DFT results

trigonal K2ThBr6 in P-31m, +2% uniaxial strain along [11-20], other dimensions held
functional: rVV10
energy relative to the unstrained structure: 0.952 meV/atom
uniaxial stress (+ tensile, − compressive): 0.388 GPa

Ga3SbN3As in P3m1
functional: DFT-r2SCAN
mass density: 6.277 g/cc
average nearest-neighbor distance ⟨dNN⟩: 2.031 angstrom
a: 3.173 angstrom
cell length c: 13.59 angstrom
avg. 1NN shell distance (Sb site): 2.169 angstrom

trigonal Ga2BP3 in P3m1, +2.4% uniaxial strain along [0001], other dimensions held
functional: DFT-HSE06
theoretical electronic band gap: 1.57 eV

orthorhombic Sc2ZrIn in Pmm2
functional: DFT-r2SCAN
a: 3.368 angstrom
b lattice parameter: 4.354 angstrom
cell length c: 6.317 angstrom
mass density: 5.305 g/cc
average nearest-neighbor distance ⟨dNN⟩: 3.114 angstrom

hexagonal NbWS2Te2 in P-6m2
functional: r2SCAN+rVV10
remark: without LO-TO splitting
top zone-centre optical mode: 375 cm^-1

tetragonal Sc2ZnAl in P4/mmm, +3% biaxial strain in the (110) plane
functional: HSEsol
theoretical electronic band gap: 0.00 eV

trigonal LiSrCuF6 in P312
functional: r2SCAN+D4
maximum local spin moment: 1.238 μ_B

trigonal RbKAg2Se2 in P-3m1
functional: PET-OMat-S+D3(BJ) (machine-learned potential)
mean atomic volume: 27.9 A^3/atom

tetragonal RhPt2Sn in P4/mmm
functional: r2SCAN+rVV10
DOS within ~0.2 eV of EF: 0.610 states/eV per atom
mean magnitude of the group velocity on the Fermi surface: 3.119 10⁵ m/s

monoclinic Hg2Al3GaSe4 in Cm
functional: DFT-PBEsol
mean bond length at the Al site for 4-fold coordination: 2.468 angstrom

hexagonal LaIrCu in P-6m2
functional: DFT-HSE06
remark: doubtful: it includes the strain energy of another functional's geometry
heat of formation: -0.39 eV atom⁻¹

monoclinic BiGaS3 in P2_1/m
functional: DFT-PBEsol
remark: doubtful: two programs disagree under PBEsol
mean atomic volume: 25.6 A^3/atom

hexagonal Mo3Ru2Ni in P-6m2
functional: HSEsol
theoretical electronic band gap: 0.00 eV

La3O4Br in P4/mmm
functional: SG4
elastic stiffness coefficient c33: 67.07 GPa
elastic stiffness coefficient c44: 4.23 GPa
VRH Poisson's ratio: 0.334

hexagonal trinickel nitride in P-6m2, on the lattice of Mn3N
functional: DFT-PBEsol
lowest zone-centre optic mode frequency (negative when imaginary): 121.5 cm^-1

Al4As3Sb in Pmm2, +1% biaxial strain in the (001) plane
functional: r2SCAN+rVV10
energy relative to the unstrained structure: 1.591 meV/atom
mean biaxial stress (tension positive): 1.062 GPa